Task: estimate the HSE06 hybrid DFT result for L12 ZrRh3 [Pm-3m].
Answer: density of states within about 0.2 eV of the Fermi level 0.568 states/eV per atom and mean Fermi velocity 6.140 10⁵ m/s

Q: What does r2SCAN meta-GGA give for hexagonal zinc metatitanate (ε_biax = -1.2% in the (0001) plane)?
A: The volume is 10 Å³ per atom.

Task: estimate the DD-PBE0 result for AlGaB2N4 [Amm2, orthorhombic] ((001) plane strained biaxially by +1.6%, remaining dimensions unchanged).
Answer: theoretical band gap 4.7 eV

Task: estimate the PET-OMat-S (machine-learned potential) result for Ca2Zn2S3Se [Pm].
Answer: bulk modulus 47 GPa

Task: estimate the r2SCAN meta-GGA result for Mg4CdS2Se3 [Imm2, orthorhombic].
Answer: density 3.357 g/cm³, mean distance to the nearest neighbour 2.525 Å, lattice constant a 4.164 Å, lattice constant b 4.164 Å, lattice constant c 29.14 Å and mean distance from the Mg site to its 4 nearest neighbours 2.518 Å

Task: estimate the r2SCAN meta-GGA result for Lu2MgSiO6 [R-3, rhombohedral].
Answer: energy of formation -3.4 eV per atom

Task: estimate the MS1 result for Ba2SnF8 [C2/m] (remark: doubtful).
Answer: hole mass (harmonic mean over directions) 2.859 m_e

Task: estimate the DFT (PBEsol) result for PtYGe [P63mc, hexagonal].
Answer: volume 19 Å³ per atom